Calculated properties

Formula; Space group; Theory; Result
Au4In3; I4/mmm, #139; r²SCAN; states at Fermi level with spin-orbit coupling 0.26 per eV per atom
Zr3In2Al; P4/mmm; r²SCAN; "elastic constant (C11) 173 GPa; elastic constant (C12) 64.2 GPa; elastic constant (C13) 73.5 GPa; elastic constant (C33) 160 GPa; elastic constant (C44) 85.8 GPa; elastic constant (C66) 36.2 GPa"
CuMnIrO6; C2/c, #15; r2SCAN+U; bulk modulus 145 GPa
DyBCO (DyBCO); -; r²SCAN; "field gradient Vzz (Ba) 10.6 ×10²¹ V/m²; field gradient's asymmetry (Ba) 0.97; quadrupole coupling size (Ba) 60.3 MHz; highest NQR line (Ba) 34.5 MHz"
beta-sodium aluminate; -; r²SCAN; "elastic constant (C11) 143 GPa; elastic constant (C12) 84.4 GPa; elastic constant (C13) 32.6 GPa; elastic constant (C22) 151 GPa; elastic constant (C23) 66.7 GPa; elastic constant (C33) 145 GPa"
Bi2OSe2; Cmc21; r2SCAN + SOC; "valence spin splitting 41 meV; conduction spin splitting 730 meV"
Sc3Ni2IrAl3; P-62m, #189; r²SCAN; "interband ε2 (0.5 eV) 89; interband ε2 (0.75 eV) 70; interband ε2 (1 eV) 29; interband ε2 (1.25 eV) 17; interband ε2 (1.5 eV) 21; interband ε2 (2 eV) 20"
ScMg2Zr2; I4/mmm, #139; r²SCAN; volume 22.8 Å³ per atom
K3Mg(CO3)(PO4); Pmmn, #59; r²SCAN; "energy above hull 0.0 meV/atom; cohesive energy 5.07 eV/atom; density 2.76 g/cm³"
CuFeCrSe4; P4_122, #91; r²SCAN; "electrons per atom (filled shells, Se 4p) 4.6; band centre from the Fermi level (filled shells, Se 4p) -3.61 eV"
ZrZnGa; P-6m2, #187; r²SCAN; "quadrupole coupling size (Zn) 6.54 MHz; highest NQR line (Zn) 1.96 MHz; field gradient Vzz (Ga) 6.21 ×10²¹ V/m²; field gradient's asymmetry (Ga) 0.00; quadrupole coupling size (Ga) 25.7 MHz; highest NQR line (Ga) 12.8 MHz"
Rh2IrGa3; P4/mmm, #123; r²SCAN; states at Fermi level with spin-orbit coupling 0.29 per eV per atom